When the aqueous-phase reaction of H2O with Si(OH)$_3$-SiH$_2$SiH$_3$ (Si cluster model) that breaks the Si-Si bond (extra explicit H2O: 3, medium: pure water, path: associative, not the lowest found) is calculated with ωB97M-V/C-PCM//B3LYP-D4 (remark: this method missed its lab check), the Gibbs energy barrier at 25 °C (largest rise from the reactants or any minimum reached first) is 105.8 kJ/mol.
When a substitutional Re impurity at the B site (Re$_\text{B}$) in BN in F-43m is calculated with DD-RSH-CAM (remark: this charge state isn't settled), the distance from the Re atom to its nearest neighbour, N (charge +2) is 1.82 Å, the displacement of the Re atom from the lattice site (charge +2) is 0.03 Å, the distance from the Re atom to its nearest neighbour, N (charge +1) is 1.84 Å, the displacement of the Re atom from the lattice site (charge +1) is 0.02 Å, the distance from the Re atom to its nearest neighbour, N (charge 0) is 1.87 Å and the displacement of the Re atom from the lattice site (charge 0) is 0.01 Å.
When gaseous Ni(CO)2(NCMe) (name: (acetonitrile)dicarbonylnickel) is calculated with binary-encounter-Bethe (BEB) theory on Hartree-Fock orbitals with an ωB97M-V threshold (remark: not checked against measurements; its ionization threshold is unsure), the total electron-impact ionization cross section at 50 eV is 11.6 Å², the total electron-impact ionization cross section at 70 eV is 13.2 Å², the total electron-impact ionization cross section at 100 eV is 13.8 Å², the total electron-impact ionization cross section at 200 eV is 12.3 Å², the total electron-impact ionization cross section at 500 eV is 8.08 Å² and the total electron-impact ionization cross section at 1000 eV is 5.15 Å².
We ran RPBE on rescaled r²SCAN geometries on a suspended (001)-oriented film, 0.7 nm in thickness, of Pt$_2$Si in I4/mmm (5 atomic layers, Si-terminated on both sides, T = 300 K, transport along [010]) (remark: not checked against measurements) and found that its ballistic conductance per width (Fermi level shifted by -0.2 eV) is 5.51 G₀/nm, its ballistic conductance per width (Fermi level shifted by -0.1 eV) is 5.74 G₀/nm, its ballistic conductance per width (Fermi level shifted by +0.1 eV) is 5.53 G₀/nm and its ballistic conductance per width (Fermi level shifted by +0.2 eV) is 5.42 G₀/nm.
We ran PW6B95-D3(BJ)//ωB97X-D3(BJ) on the gas-phase formation of PH$_2$SiHI$_2$ and H$_2$ from SiH$_2$I$_2$ and PH$_3$ by protonolysis and found that its reaction enthalpy at 298 K is -16.8 kJ/mol.
When migration of the Ta interstitial in zircon-type HfSiO$_4$ (path: the lowest for long-range travel along one line, charge +2) is calculated with DFT-PBEsol (remark: a rival form or path lies close; not checked against measurements), the migration volume (positive if pressure raises the barrier) is 1.2 Å³.
When an O atom (bonded to 2 In and 2 Zn; 3.60 Å from the defect) at interstitial H (charge -1; as H on metal; nearest metals Zn at 1.5 Å, Zn at 1.8 Å, Zn at 1.9 Å, Zn at 2.9 Å and Zn at 3.4 Å) in amorphous phase of In-Ga-Zn-O with 2:1:3 cation stoichiometry is calculated with LAK on r²SCAN geometries (remark: such values missed their lab check; a learned potential made the glass; usually not the lowest form at this charge; includes a lasting rearrangement of the glass), the quadrupole coupling C_Q of ¹⁷O is -1.80 MHz.
When O on P's site next to interstitial H in zinc-blende GaP in F-43m (charge 0, C3v symmetry, local vibrational mode: the 2nd highest of 4, shared by the defect's O and H, 2-fold degenerate) is calculated with DFT-r2SCAN (remark: the cell may be too small), the share of the mode's kinetic energy (on the defect's H) is 0.54, the share of the mode's kinetic energy (on the defect's O) is 0.24, the share of the mode's kinetic energy (on a nearby P, the highest in share of 3 such) is 0.05, the share of the mode's kinetic energy (on a nearby P, the 2nd highest in share of 3 such) is 0.05 and the share of the mode's kinetic energy (on a nearby P, the 3rd highest in share of 3 such) is 0.05.
When an In atom (bonded to 5 O; 3.87 Å from the defect) at an O vacancy (charge 0; the missing O was bonded to 3 Ga; nearest metals Ga at 1.4 Å, Ga at 1.7 Å, Ga at 2.4 Å, Ga at 3.5 Å and In at 3.6 Å) in amorphous phase of In-Ga-Zn-O with 1:4:1 cation stoichiometry is calculated with DFT-r2SCAN (remark: not checked against measurements; a learned potential made the glass; with the core hole its sign may differ), the initial-state In 1s binding-energy shift (relative to its element's mean in the defect-free film) is -0.41 eV and the initial-state In 1s binding-energy shift (relative to the same atom without the defect) is 0.04 eV.
We ran rev-vdW-DF2 on the band of the symmetric C-H stretch of CH3 bonded to C (mixed with the symmetric C-H stretch of CH2 bonded to two C; one mode per cell) at the reacting site after the step O-H* + Si(nPr)Cl3 → O-Si(nPr)Cl2* + HCl on hydroxylated (-111) surface of monoclinic HfO$_2$ with 2.3 terminal OH/nm² and 2.3 bridging OH/nm² (simulation cell of 1.3 nm²) (remark: not checked against measurements; the product may have lower forms) and found that its infrared intensity (per cell, field normal to the surface) is 5.3 km/mol.
When a C atom (in a molecule with no bond to the surface; bonded to 3 H and O; C-O 1.39 Å; one of 3 alike) of intact adsorbed Hf(OMe)4 on (101) face of alpha-cristobalite SiO$_2$ with 2.4 O-bound trimethylsilyl groups and 2.4 OH groups per square nanometre (at a coverage of 0.61/nm²) is calculated with r²SCAN ΔSCF on r²SCAN+rVV10 geometries (remark: its lab check passed, but had no case like this; one of several forms of this termination), the core-level C 1s binding energy (from the vacuum level of the adsorbate-free surface, calibrated to one measured line) is 291.53 eV.
When the reaction Ge-Se + CH3OH → Ge-OCH3 + H-Se of one molecule with one Ge-Se bond in amorphous GeSe (at one 2.36 Å bond picked for a low transition state, with the attacked Ge bonded to 4 Se, and the leaving Se to 2 Ge at an angle of 97° to the bond) is calculated with r²SCAN+rVV10 (remark: this method missed its lab check on reaction energies; a learned potential made the glass), the reaction energy (from the free gas and the empty glass, negative if favourable) is 0.41 eV.
When the etch step (*N)3SiF + FNO(g) → (*N)2SiF2 + *N(NO) (FNO breaking the Si-N back bond) on amorphous Si$_3$N$_4$ with F and NH surface densities of 4.3 and 4.3 nm⁻², respectively (central Si with r(Si–F) = 1.58 Å and r(Si–N) = 1.73, 1.77, 1.80 Å before reaction, scissile bond 1.77 Å, A$_{cell}$ = 1.16 nm²) is calculated with rev-vdW-DF2//r²SCAN+rVV10 (remark: not checked against measurements; its edge-sharing tetrahedra may be unusually reactive; one patch of a glass that a learned potential made; one site of one small amorphous model; the surface is metastable, as it has a lower form), the reaction energy (from the separated reactants to the product) is -0.97 eV.
When CoI$_2$ adsorbed on the Co/Si-terminated CoSi$_2$(110) surface is calculated with r²SCAN+rVV10//rev-vdW-DF2 (remark: the same calculation in rev-vdW-DF2 missed its lab check), the adsorption energy (negative if bound) is -3.40 eV and the formation energy (against Co(s), HI(g) and H2(g)) is -2.88 eV.
When a Ga vacancy near the Al$_2$O$_3$/In$_{0.5}$Ga$_{0.5}$As(110) interface (1.0 Å into the In$_{0.5}$Ga$_{0.5}$As from interface 1, the upper (110) face of In$_{0.5}$Ga$_{0.5}$As against Al$_2$O$_3$, site bonded to 3 As + 1 O) is calculated with DFT-r2SCAN (remark: one site in one model; shallow levels aren't counted; the defect moves or rebonds away from this site; includes a wider rearrangement of the stack), the stable charge with the Fermi level at the VBM of In0.5Ga0.5As is 1 e and the stable charge with the Fermi level at the CBM of In0.5Ga0.5As is -1 e.
When a vacant Si site near the boundary between Si$_3$N$_4$ and a Si(001) substrate (2.5 Å into Si from interface 1, 4-fold Si-coordinated site) is calculated with DFT-HSE06 (remark: one site in one model; includes a wider rearrangement of the stack; the carrier is trapped on other atoms nearby; its rebonding leaves an atom further out short of a bond; not converged with the cell's size; this method missed its lab check), the transition level above valence band of amorphous Si3N4 (0/-1) is 2.17 eV, the transition level below conduction band of amorphous Si3N4 (0/-1) is 2.27 eV, the transition level above valence band of Si (-1/-2) is 1.00 eV, the transition level below conduction band of Si (-1/-2) is 0.12 eV, the transition level above valence band of amorphous Si3N4 (-1/-2) is 2.53 eV and the transition level below conduction band of amorphous Si3N4 (-1/-2) is 1.91 eV.